{"formula": "ordered Zr0.5Ti0.5Ni", "sg": "R-3m", "xc": "DFT (r2SCAN)", "electron occupation of the 4d subshell per zirconium atom": 3.2, "band center ε_4d − EF of occupied Zr states [eV]": -2.38, "electron occupation of the 3d subshell per titanium atom": 2.9, "band center ε_3d − EF of occupied Ti states [eV]": -2.18, "electron occupation of the 3d subshell per nickel atom": 8.8, "band center ε_3d − EF of occupied Ni states [eV]": -2.51}
{"formula": "nickel beryllium silicide (Ni4Be3Si)", "sg": "R-3m", "xc": "DFT (r2SCAN)", "electron occupation of the 3d subshell per nickel atom": 8.9, "band center ε_3d − EF of occupied Ni states [eV]": -2.63, "electron occupation of the 3p subshell per silicon atom": 2.9, "band center ε_3p − EF of occupied Si states [eV]": -5.44}